When UNi$_2$Ge$_2$ in I4/mmm is calculated with r2SCAN, the unscreened plasma energy of free electrons is 3.40 eV, the least unscreened plasma energy over polarisations is 2.65 eV, the lowest plasmon is 16.73 eV, the plasmonic quality −ε1/ε2 at 633 nm is 0.03, the sunlight absorbed by an opaque piece is 47 % and the daylight through a 10 nm film is 36 %.
When CuAgSb in F-43m is calculated with r2SCAN, the states at Fermi level with spin-orbit coupling is 0.33 per eV per atom.
We ran r2SCAN on Hf$_2$Rh$_3$Zn$_2$ in C2/m and found that its permittivity at 633 nm (ε1) is 3.1 and its permittivity at 633 nm (ε2) is 20.
When Mg$_6$NiAg$_5$ in Immm is calculated with r2SCAN, the states at the Fermi level per eV per atom of its element (Ni 3d) is 0.65 and the states at the Fermi level per eV per atom of its element (Ag 4d) is 0.029.
We ran r2SCAN on SrPt$_2$Zn$_2$ in P4/nmm and found that its energy of formation is -0.76 eV/atom.
When NbN2F5 in Imm2 is calculated with r²SCAN+rVV10, the density is 2.80 g/cm³.
When MgCr2S4 in P-3m1 is calculated with r²SCAN+rVV10, the effective density of valence states at 300 K is 1.5e+20 per cm³, the distance to the next valence band of its spin is 0.84 eV and the distance to the valence top of the other spin is 0.99 eV.
We ran r2SCAN on TaV$_6$W$_5$ in Immm and found that its volume is 14.6 Å³/atom.
We ran r2SCAN on ordered Rh$_2$ZnSn$_{0.5}$Ge$_{0.5}$ in P4/mmm and found that its interband ε2 (0.5 eV) is 27, its interband ε2 (0.75 eV) is 21, its interband ε2 (1 eV) is 19, its interband ε2 (1.25 eV) is 19, its interband ε2 (1.5 eV) is 17 and its interband ε2 (2 eV) is 14.
When PdAg2Au in P4/mmm is calculated with r2SCAN, the electrons per atom (filled shells, Pd 4d) is 9.5, the band centre from the Fermi level (filled shells, Pd 4d) is -2.03 eV, the electrons per atom (filled shells, Ag 4d) is 9.9, the band centre from the Fermi level (filled shells, Ag 4d) is -4.43 eV, the electrons per atom (filled shells, Au 5d) is 9.8 and the band centre from the Fermi level (filled shells, Au 5d) is -4.12 eV.
When Sr₂LaRuO₆ (strontium lanthanum ruthenium oxide) in C2/m is calculated with r²SCAN shifted to the HSE06 gap, the refractive index at 589 nm (at 37° from c) is 2.29, the refractive index at 589 nm (at 37° from b) is 2.32 and the refractive index at 589 nm (at 60° from c) is 2.33.
We ran r2SCAN on ordered Hf$_{0.5}$Zr$_{0.5}$Al in P4/mmm and found that its mean Bader basin volume (Hf) is 18.3 Å³, its mean Bader basin volume (Zr) is 17.2 Å³ and its mean Bader basin volume (Al) is 20.1 Å³.
We ran r²SCAN with spin–orbit coupling on C$_{12}$H$_8$S$_4$ in P-1 and found that its r2SCAN gap with the coupling is 2.34 eV.
We ran r²SCAN+U on Sr$_2$Ni(PO$_4$)$_2$ in P2$_1$/c and found that its energy of formation is -2.84 eV/atom.
We ran r2SCAN on NaScV$_2$O$_7$ in C2 and found that its electron mass (at 8° from a) is 1.8 m_e, its electron mass (at 8° from the normal to the ab plane) is 2.9 m_e and its electron mass (along b) is 16 m_e.
We ran r²SCAN+rVV10 on AgIn4SbSe8 in R3m and found that its permittivity at 633 nm (ε1) is 14 and its permittivity at 633 nm (ε2) is 3.7.